First-principles data

## B2 RuSc
r2SCAN meta-GGA results
ε″ (interband, 3 eV): 11
ε″ (interband, 5 eV): 11

## tetragonal Ga8PtMg2 in No. 123
r2SCAN meta-GGA results
ε″ (interband, 0.5 eV): 185
ε″ (interband, 0.75 eV): 97
ε″ (interband, 1 eV): 61
ε″ (interband, 1.25 eV): 46
ε″ (interband, 1.5 eV): 40
ε″ (interband, 2 eV): 30

## In5Sn4Bi in P4/mmm
r2SCAN meta-GGA results
ε″ (interband, 0.5 eV): 83
ε″ (interband, 0.75 eV): 59
ε″ (interband, 1 eV): 49
ε″ (interband, 1.25 eV): 41
ε″ (interband, 1.5 eV): 35
ε″ (interband, 2 eV): 28

## tetragonal InPtSb in No. 129
r2SCAN meta-GGA results
ε″ (interband, 0.5 eV): 28
ε″ (interband, 0.75 eV): 37
ε″ (interband, 1 eV): 27
ε″ (interband, 1.25 eV): 23
ε″ (interband, 1.5 eV): 17
ε″ (interband, 2 eV): 15

## cubic GaHfRu2 in No. 225
r2SCAN meta-GGA results
ε″ (interband, 0.5 eV): 61
ε″ (interband, 0.75 eV): 9.8
ε″ (interband, 1 eV): 18
ε″ (interband, 1.25 eV): 8.8
ε″ (interband, 1.5 eV): 9.2
ε″ (interband, 2 eV): 18

## hexagonal Sc4SiC2Bi in No. 187
r2SCAN meta-GGA results
ε″ (interband, 0.5 eV): 9.5
ε″ (interband, 0.75 eV): 9.1
ε″ (interband, 1 eV): 8.3
ε″ (interband, 1.25 eV): 17
ε″ (interband, 1.5 eV): 24
ε″ (interband, 2 eV): 15

## tetragonal Pt2ZrSc2 in No. 127
r2SCAN meta-GGA results
ε″ (interband, 0.5 eV): 75
ε″ (interband, 0.75 eV): 47
ε″ (interband, 1 eV): 51
ε″ (interband, 1.25 eV): 34
ε″ (interband, 1.5 eV): 35
ε″ (interband, 2 eV): 19

## Sr2AgZn4Al3 in P-4m2
r2SCAN meta-GGA results
ε″ (interband, 0.5 eV): 84
ε″ (interband, 0.75 eV): 42
ε″ (interband, 1 eV): 27
ε″ (interband, 1.25 eV): 21
ε″ (interband, 1.5 eV): 20
ε″ (interband, 2 eV): 16

## B2 MgEr
r2SCAN meta-GGA results
ε″ (interband, 3 eV): 12
ε″ (interband, 5 eV): 4.0

## tetragonal AuCu6Rh in No. 123
r2SCAN meta-GGA results
ε″ (interband, 3 eV): 10
ε″ (interband, 5 eV): 5.1

## tetragonal Ga7Ba2Ge in No. 115
r2SCAN meta-GGA results
ε″ (interband, 3 eV): 18
ε″ (interband, 5 eV): 5.7

## tetragonal PtTiSc2N in No. 123
r2SCAN meta-GGA results
ε″ (interband, 3 eV): 13
ε″ (interband, 5 eV): 7.8

## cubic Zn4PdMg in No. 216
r2SCAN meta-GGA results
ε″ (interband, 0.5 eV): 1.2
ε″ (interband, 0.75 eV): 13
ε″ (interband, 1 eV): 38
ε″ (interband, 1.25 eV): 51
ε″ (interband, 1.5 eV): 35
ε″ (interband, 2 eV): 33

## orthorhombic Rh5CaSb2 in No. 71
r2SCAN meta-GGA results
ε″ (interband, 3 eV): 9.8
ε″ (interband, 5 eV): 6.2

## hexagonal PdMo4Zr9 in No. 194
r2SCAN meta-GGA results
ε″ (interband, 3 eV): 18
ε″ (interband, 5 eV): 11

## tetragonal PdNi2Sc2 in No. 127
r2SCAN meta-GGA results
ε″ (interband, 3 eV): 12
ε″ (interband, 5 eV): 8.4

## tetragonal Cu6Ca2P5 in No. 139
r2SCAN meta-GGA results
ε″ (interband, 0.5 eV): 35
ε″ (interband, 0.75 eV): 10
ε″ (interband, 1 eV): 5.0
ε″ (interband, 1.25 eV): 7.6
ε″ (interband, 1.5 eV): 11
ε″ (interband, 2 eV): 11

## cubic SnAgAu2 in No. 225
r2SCAN meta-GGA results
ε″ (interband, 0.5 eV): 6.4
ε″ (interband, 0.75 eV): 19
ε″ (interband, 1 eV): 43
ε″ (interband, 1.25 eV): 61
ε″ (interband, 1.5 eV): 50
ε″ (interband, 2 eV): 37

## tetragonal americium oxybromide (AmOBr) in No. 129
r2SCAN meta-GGA results
ε″ (interband, 0.5 eV): 3.6
ε″ (interband, 0.75 eV): 3.6
ε″ (interband, 1 eV): 2.3
ε″ (interband, 1.25 eV): 1.3
ε″ (interband, 1.5 eV): 0.89
ε″ (interband, 2 eV): 0.16

## orthorhombic CuY4S3 in No. 65
r2SCAN meta-GGA results
ε″ (interband, 3 eV): 5.1
ε″ (interband, 5 eV): 4.6

## monoclinic ScGeTe3 in No. 11
r2SCAN+rVV10 results
ε″ (interband, 0.5 eV): 16
ε″ (interband, 0.75 eV): 10
ε″ (interband, 1 eV): 8.3
ε″ (interband, 1.25 eV): 5.7
ε″ (interband, 1.5 eV): 4.2
ε″ (interband, 2 eV): 10

## monoclinic IrNi3Hf4 in No. 6
r2SCAN meta-GGA results
ε″ (interband, 0.5 eV): 77
ε″ (interband, 0.75 eV): 50
ε″ (interband, 1 eV): 36
ε″ (interband, 1.25 eV): 28
ε″ (interband, 1.5 eV): 24
ε″ (interband, 2 eV): 22

## rhombohedral Al3Au6Y2 in No. 167
r2SCAN meta-GGA results
ε″ (interband, 3 eV): 12
ε″ (interband, 5 eV): 7.7

## monoclinic BiGa2Sr in No. 11
r2SCAN+rVV10 results
ε″ (interband, 3 eV): 14
ε″ (interband, 5 eV): 6.8

## Mg5ZnSn in P4/mmm
r2SCAN meta-GGA results
ε″ (interband, 3 eV): 12
ε″ (interband, 5 eV): 1.8

## monoclinic RuMo in No. 12
r2SCAN meta-GGA results
ε″ (interband, 0.5 eV): 137
ε″ (interband, 0.75 eV): 98
ε″ (interband, 1 eV): 75
ε″ (interband, 1.25 eV): 56
ε″ (interband, 1.5 eV): 47
ε″ (interband, 2 eV): 41

## orthorhombic GaPd3Ba2 in No. 63
r2SCAN meta-GGA results
ε″ (interband, 0.5 eV): 21
ε″ (interband, 0.75 eV): 22
ε″ (interband, 1 eV): 22
ε″ (interband, 1.25 eV): 20
ε″ (interband, 1.5 eV): 15
ε″ (interband, 2 eV): 15

## tetragonal PdIrTi4 in No. 123
r2SCAN meta-GGA results
ε″ (interband, 0.5 eV): 44
ε″ (interband, 0.75 eV): 57
ε″ (interband, 1 eV): 41
ε″ (interband, 1.25 eV): 32
ε″ (interband, 1.5 eV): 34
ε″ (interband, 2 eV): 30

## triclinic Tl6Hg2Te3 in No. 2
r2SCAN+rVV10 results
ε″ (interband, 0.5 eV): 1.2
ε″ (interband, 0.75 eV): 1.9
ε″ (interband, 1 eV): 16
ε″ (interband, 1.25 eV): 26
ε″ (interband, 1.5 eV): 25
ε″ (interband, 2 eV): 28

## hexagonal Ga6Y2La in No. 191
r2SCAN meta-GGA results
ε″ (interband, 3 eV): 16
ε″ (interband, 5 eV): 9.4

## tetragonal ordered Hf0.5Zr1.5Au in No. 99
r2SCAN meta-GGA results
ε″ (interband, 3 eV): 15
ε″ (interband, 5 eV): 8.5

## cubic CuPd2As in No. 225
r2SCAN meta-GGA results
ε″ (interband, 0.5 eV): 49
ε″ (interband, 0.75 eV): 34
ε″ (interband, 1 eV): 28
ε″ (interband, 1.25 eV): 14
ε″ (interband, 1.5 eV): 8.7
ε″ (interband, 2 eV): 13